First-principles data

tetragonal InCu$_{3}$Se$_{4}$ (I$\bar{4}$2m, No. 121) by r²SCAN+D4 -> density of states within about 0.2 eV of the Fermi energy 0.646 states/eV per atom
corundum-type Ti$_{2}$O$_{3}$ (R$\bar{3}$c, No. 167), Fe$_{Ti}$ defect, 1 in every 16 substituted by r²SCAN+rVV10 -> density of states within about 0.4 eV of the Fermi energy 0.487 states/eV per atom, spin polarization ratio near the Fermi energy -12.57 %, total spin moment m$_{s}$ of the cell 3.772 μB, maximum local spin moment 3.469 μB
NiAgCu2 (R3m) by HISS (remark: doubtful) -> maximum local spin moment 1.153 μB
tetragonal Bi$_{2}$NiCoZr$_{2}$ (P$\bar{4}$m2, No. 115) by DFT (LDA) -> density of states within about 0.4 eV of the Fermi energy 0.491 states/eV per atom
tetragonal Cu$_{2}$Ag$_{2}$Co$_{3}$ (100) (I4mm, No. 107), d$_{slab}$ = 4.0 Å by DFT-PBEsol -> work function φ 4.35 eV
cubic Pd$_{7}$Fe (Fm$\bar{3}$m, No. 225), Ru$_{Fe}$ defect, 1 in every 4 substituted by MACE-MPA-0 (machine-learned potential) -> substitution energy E$_{sub}$ 1.17 eV
Pt2Ni (I41/amd), (001) surface, 22.8 Å film by DFT (r2SCAN) -> maximum local spin moment 1.049 μB
orthorhombic CoIrMnSi (Imm2, No. 44) by DFT-PBEsol -> density of states within about 0.4 eV of the Fermi energy 0.382 states/eV per atom, spin polarization ratio near the Fermi energy 36.96 %, Hill shear modulus 86.65 GPa, Hill-averaged Young's modulus 233.5 GPa, maximum local spin moment 3.255 μB, ν$_{VRH}$ 0.347
YInAlN3 (P21), neutral Al-on-Y antisite, 36-atom cell by evGW0@r²SCAN -> computed widest band gap in the vicinity of the Fermi level 2.826 eV, computed energy gap between occupied and unoccupied states 2.826 eV
tetragonal RuTa$_{2}$ (001) (I4/mmm, No. 139), d$_{slab}$ = 4.8 Å by vdW-DF2 -> density of states within about 0.2 eV of the Fermi energy 1.232 states/eV per atom
Mg2Zn3S4O (C2) by DFT (r2SCAN) -> formation enthalpy -1.40 eV atom⁻¹
Mo2CrRuN4 (P-3m1), (10-10) surface, 9.7 Å film by PBEsol+DMFT -> highest long-lived on-site d-electron moment in the paramagnetic (PM) phase 1.020 μB, maximum short-time (τ = 0) d-shell moment 2.169 μB, quasiparticle mass enhancement 1/Z 1.523
rhombohedral HgCd$_{2}$Se$_{3}$ (R3, No. 146), Va$_{Cd}^{0}$ defect (site 2 of 2), 24-site supercell by DFT-PBEsol (remark: doubtful: the moment doesn't fit the electron count, so bands are partly filled on this k-mesh) -> computed energy gap between occupied and unoccupied states 0.000 eV
h-Fe$_{3}$O$_{4}$ (Cmcm, No. 63) by MGGAC (remark: not the ground state) -> density of states within about 0.4 eV of the Fermi energy 0.294 states/eV per atom, spin polarization ratio near the Fermi energy -99.79 %, maximum local spin moment 4.111 μB; vs measured: Fe3O4 (Fd-3m): ordered moment 4 μB (powder, for Fe, 298 K, A (tetrahedral) site, room temperature uncertain)
hexagonal WNa$_{6}$P$_{4}$ (P6$_{3}$mc, No. 186), S$_{P}$ defect (7-fold site), 1 in every 16 substituted by hybrid DFT (HSE06) (remark: doubtful: it includes the strain energy of another functional's geometry) -> substitution energy E$_{sub}$ -0.74 eV
monoclinic Sn$_{4}$Ni$_{2}$Pd (001) (C2/m, No. 12), d$_{slab}$ = 5.1 Å by DFT (LDA) (remark: doubtful: it includes the strain energy of another functional's geometry) -> E$_{surf}$ 1.26 J/m^2